Ga6SeS5, 2D slab; MACE-MPA-0 (machine-learned potential) (remark: doubtful: the cell and its end members may not have kept one structure); mixing energy relative to isostructural GaSe and GaS sheets: 4.010 meV/atom